formula; system; functional; remark; initial-state Zn 1s binding-energy shift (relative to its element's mean in the defect-free film) [eV]; initial-state Zn 1s binding-energy shift (relative to the same atom without the defect) [eV]
amorphous indium-zinc oxide (1:3 In:Zn); "Zn atom (bonded to 4 O; 3.85 Å from the defect) at an O vacancy (charge +2; the missing O was bonded to 3 In and 1 Zn; nearest metals In at 2.0 Å, Zn at 2.3 Å, In at 2.4 Å, In at 2.7 Å and In at 3.5 Å)"; DFT (r2SCAN); "not checked against measurements; a learned potential made the glass; includes a lasting rearrangement of the glass; without the cell's charged background, about 0.2 eV higher per unit of positive charge; with the core hole its sign may differ"; -0.09; 0.04
amorphous indium-zinc oxide (1:5 In:Zn); "Zn atom (bonded to 4 O; to 5 O without the defect; 3.66 Å from the defect) at an O vacancy (charge +2; the missing O was bonded to 2 In and 2 Zn; nearest metals In at 2.2 Å, Zn at 2.2 Å, In at 2.4 Å, Zn at 2.5 Å and Zn at 3.2 Å)"; DFT (r2SCAN); "not checked against measurements; a learned potential made the glass; the structure isn't a minimum in HSE06; without the cell's charged background, about 0.2 eV higher per unit of positive charge; with the core hole its sign may differ"; 0.65; 0.27